First-principles data

non-crystalline Al2O3 carrying 7.2 fluorine atoms per nm² of surface, Al atom (bonded to 2 C, and to F of the surface) of intact adsorbed AlEt3, surface coverage 0.90 nm⁻²; PBEsol ΔSCF on r2SCAN+rVV10 geometries (remark: its lab check passed, but had no case like this; one small patch, and a learned potential made the glass; the surface is metastable, as it has a lower form; partly dissociated, with a bond stretched by over 18%; a bond of the surface opens); XPS chemical shift of Al 2p3/2 from the substrate component -0.71 eV
bare NiAl(110), surface Al atom (bonded to 6 Ni and 2 Al, and to N of the adsorbate; 0.6 Å above the adsorbate-free surface's top heavy atom) beside intact adsorbed HfCp(NMe2)3, coverage 1.08 per nm²; RPBE ΔSCF on r2SCAN+rVV10 geometries (remark: its lab check passed, but had no case like this); XPS chemical shift of Al 2p3/2 from the substrate component 0.30 eV
Ir(111) surface with a 1/4 ML (2×2) oxygen overlayer in fcc hollow sites, Al atom (bonded to 2 C and Cl, and to O of the surface) of intact adsorbed AlMe2Cl, surface coverage 0.98 nm⁻²; RPBE ΔSCF on r2SCAN+rVV10 geometries (remark: not checked against measurements; at best metastable, as a reacted form is lower); chemical shift of the aluminum 2p3/2 binding energy relative to aluminum bound to 2 C and Cl in vapour-phase dimethylaluminium chloride, after adding the work function that the surface has before adsorption -2.20 eV
bare RuAl(110), surface Al atom (bonded to 6 Ru and 4 Al, and to W of the adsorbate; 0.1 Å below the adsorbate-free surface's top heavy atom) beside reacted W(CO)6 (split into C4O4W (on Al and Ru) and 2 × CO (on Ru)), coverage 1.00 per nm²; RPBE ΔSCF on r2SCAN+rVV10 geometries (remark: its lab check passed, but had no case like this; other products may be lower); XPS chemical shift of Al 2p3/2 from the substrate component 0.19 eV
AlN(10-10) with one NH2 on each surface Al atom and one H on each surface N atom, Al atom (in C2H5Al; bonded to C, and to 3 N of the surface) of the adsorbed product of the step N-H* + N-AlEt2* → (N)2AlEt* + C2H6 (earlier: AlEt3 monomer binds at N-H and loses Et as C2H6), surface coverage 1.08 nm⁻²; r2SCAN ΔSCF on r2SCAN+rVV10 geometries (remark: its lab check passed, but had no case like this; the product may have lower forms); XPS chemical shift of Al 2p3/2 from the substrate component 0.03 eV; Al 2p3/2 core-level shift excluding final-state screening, relative to the same line of the substrate -0.25 eV; Al 2p3/2 XPS shift due to final-state effects, measured from the substrate's own peak 0.28 eV
a-SiO2 functionalized with OH at 4.1 groups/nm², Al atom (in C2H6Al; bonded to 2 C, and to 2 O of the surface) of reacted AlMe3 (split into C2H6Al (on O) and CH3 (on Si)), surface coverage 0.69 nm⁻²; r2SCAN ΔSCF on r2SCAN+rVV10 geometries (remark: not checked against measurements; one small patch, and a learned potential made the glass; the surface is metastable, as it has a lower form; other products may be lower); binding-energy shift ΔEB of the Al 2p3/2 level relative to Al with 3 C neighbors in gaseous Me3Al -0.24 eV; initial-state part of the Al 2p3/2 shift (relative to Al bonded to 3 C in gaseous AlMe3) 0.56 eV; final-state (screening) part of the Al 2p3/2 shift (relative to Al bonded to 3 C in gaseous AlMe3) -0.80 eV
(2×1)-reconstructed Si(100) surface with one Si–OH and one Si–H per dimer, all Si–OH on the same side of the row, Al atom (in C2H6Al; bonded to 2 C, and to 2 O of the surface) of reacted AlMe3 (split into C2H7AlO (with OH from the slab, on O) and CH3 (on Si)), surface coverage 0.85 nm⁻²; r2SCAN ΔSCF on r2SCAN+rVV10 geometries (remark: not checked against measurements; other products may be lower); binding-energy shift ΔEB of the Al 2p3/2 level relative to Al with 3 C neighbors in gaseous Me3Al -1.74 eV; initial-state part of the Al 2p3/2 shift (relative to Al bonded to 3 C in gaseous AlMe3) -0.29 eV; final-state (screening) part of the Al 2p3/2 shift (relative to Al bonded to 3 C in gaseous AlMe3) -1.45 eV